DFT results

According to PBEsol+D3, the (100) surface of Al5P2AsSb2 [Imm2] (8.2 Å film) has a valence band maximum below the vacuum level of 5.15 eV.

At the mBEEF level, SiSn(110) [Pnnm, No. 58] (9.8 Å slab, dangling bonds saturated with H) shows a valence band maximum below the vacuum level of 5.23 eV.